Computed values

## OsBiSe (space group P21/c), (010) surface, 9.6 Å film
SevenNet-l3i5 (machine-learned potential) results
surface energy per unit area: 0.7 J/m2

## V3W3Mo2 (space group Immm), (010) surface, 6.5 Å film
HSE06 hybrid DFT results
remark: doubtful: it includes the strain energy of another functional's geometry
surface energy per unit area: 3.5 J/m2

## Ca₈Ga₂Si (110) surface (space group C2/m), 9.9 Å film
r2SCAN meta-GGA results
surface energy per unit area: 0.7 J/m2

## Ba₄SSe₃ (112̄0) surface (space group R3̄m), 11.5 Å film
HSE06 hybrid DFT results
surface energy per unit area: 0.7 J/m2

## Nb2PtAl3 (space group P63/mmc), (10-10) surface, 4.5 Å film
r2SCAN meta-GGA results
surface energy per unit area: 2.2 J/m2

## CrAsTe (100) surface (space group Pca2₁), 6.3 Å film
PET-OMat-S (machine-learned potential) results
surface energy per unit area: 0.5 J/m2

## V₂MoAu (001) surface (space group P4/nmm), 12.3 Å film
HSE03 results
remark: doubtful: it includes the strain energy of another functional's geometry
surface energy per unit area: 1.3 J/m2

## ZrAg4 (space group Immm), (001) surface, 14.5 Å film
r2SCAN meta-GGA results
surface energy per unit area: 1.0 J/m2

## MgYAl (101̄0) surface (space group P6̄2m), 19.0 Å film
r2SCAN+SOC results
surface energy per unit area: 1.4 J/m2

## GaAlAsSb (010) surface (space group Pmm2), 18.8 Å film
SevenNet-l3i5 (machine-learned potential) results
surface energy per unit area: 0.5 J/m2

## Pd2Cu2Sn (space group C2/m), (100) surface, 12.6 Å film
HSE06 hybrid DFT results
remark: doubtful: it includes the strain energy of another functional's geometry
surface energy per unit area: 1.1 J/m2

## Bi₂O₂Se (100) surface (space group C2/c), 4.1 Å film
BEEF-vdW results
remark: doubtful: it includes the strain energy of another functional's geometry
surface energy per unit area: 0.2 J/m2

## Hf₃N₂ (101̄1) surface (space group R3̄c), 6.8 Å film
MS-PBEl results
remark: doubtful: it includes the strain energy of another functional's geometry
surface energy per unit area: 2.3 J/m2

## Mg₄Pd₂Ag₃ (101̄0) surface (space group P3̄m1), 3.9 Å film
HSE06 hybrid DFT results
remark: doubtful: it includes the strain energy of another functional's geometry
surface energy per unit area: 1.0 J/m2

## Ba3MnSb2O6 (space group P-3m1), (10-10) surface, 10.0 Å film
GGA-PBEsol results
surface energy per unit area: 0.7 J/m2

## PbAl₂ZrO₆ (101̄0) surface (space group P3̄m1), 11.9 Å film
HSE06 hybrid DFT results
surface energy per unit area: -0.4 J/m2

## FrZnBi (112̄0) surface (space group P6̄m2), 9.4 Å film
r2SCAN meta-GGA results
surface energy per unit area: 0.3 J/m2

## Cu2SiSe3 (space group Imm2), (010) surface, 11.5 Å film
vdW-DF3-opt1 results
remark: doubtful: it includes the strain energy of another functional's geometry
surface energy per unit area: 0.4 J/m2

## Ir₂PdGa₃ (110) surface (space group P4/mmm), 4.1 Å film
HISS results
remark: doubtful: it includes the strain energy of another functional's geometry
surface energy per unit area: 1.9 J/m2

## RuPdGa2 (space group Fm-3m), (110) surface, 6.4 Å film
DFT-LDA results
remark: doubtful: it includes the strain energy of another functional's geometry
surface energy per unit area: 1.6 J/m2

## Li2SrSe2 (space group P-3m1), (11-20) surface, 12.9 Å film
r2SCAN meta-GGA results
surface energy per unit area: 0.6 J/m2

## GdVO4 (space group I41/a), (001) surface, 8.5 Å film
GGA-PBEsol results
surface energy per unit area: 0.7 J/m2

## In5P2As2Sb (space group Cm), (010) surface, 8.6 Å film
mBEEF results
remark: doubtful: it includes the strain energy of another functional's geometry
surface energy per unit area: 0.5 J/m2

## Pt3Si (space group Pnma), (100) surface, 5.5 Å film
GGA-PBEsol results
surface energy per unit area: 2.0 J/m2

## InCrO₃ (101̄1) surface (space group R3̄), 8.6 Å film
r2SCAN+rVV10 results
remark: doubtful: it includes the strain energy of another functional's geometry
surface energy per unit area: 2.1 J/m2

## Ti₄VGe₃ (101) surface (space group I4/mcm), 11.1 Å film
r2SCAN meta-GGA results
surface energy per unit area: 2.0 J/m2

## TaCoNi₂ (100) surface (space group I4̄m2), 7.2 Å film
r2SCAN meta-GGA results
surface energy per unit area: 3.1 J/m2

## LaCu₂SnSb (110) surface (space group P4/nmm), 6.6 Å film
BEEF-vdW results
remark: doubtful: it includes the strain energy of another functional's geometry
surface energy per unit area: 0.8 J/m2

## Pd2AuSn4 (space group R-3m), (10-11) surface, 11.2 Å film
optB88-vdW results
remark: doubtful: it includes the strain energy of another functional's geometry
surface energy per unit area: 0.7 J/m2

## Zn₂Cr₃O₈ (100) surface (space group C2/m), 4.7 Å film
GGA-PBEsol results
surface energy per unit area: 0.6 J/m2

## Ni2CuAl (space group I-4m2), (100) surface, 7.1 Å film
r2SCAN meta-GGA results
surface energy per unit area: 2.2 J/m2

## IrAg2Zn8 (space group Immm), (001) surface, 11.4 Å film
r2SCAN meta-GGA results
surface energy per unit area: 1.0 J/m2